Calculated properties

LaNi2B2C (space group I4/mmm) (on the lattice of LaIr2B2C) was studied in PBEsol, where its lowest optical phonon at the zone centre (negative if imaginary) equals 115.0 cm⁻¹.
Cs2SCl4Br2 (space group I4/mmm) was studied in PBEsol, where its formation energy equals -1.11 eV/atom.
Within r2SCAN, CdNiRhSc (space group F-43m) is found to have a density of 8.457 g/cm³, a mean distance to the nearest neighbour of 2.730 Å, a lattice constant a of 6.304 Å and a mean distance from the Cd site to its 8 nearest neighbours of 2.730 Å.
Within PBEsol, GaAgGeSeS3 (space group P1) is found to have a formation energy of -0.43 eV/atom.